{"compound": "Nb3W3Co6Cu", "space_group": "Cm", "method": "PET-OMat-S (machine-learned potential)", "lowest optical phonon at the zone centre (negative if imaginary) [cm⁻¹]": 83.84}
{"compound": "orthorhombic Hf1 Mo1 N2", "space_group": "#25", "method": "PBE", "lowest optical phonon at the zone centre (negative if imaginary) [cm⁻¹]": 183.8}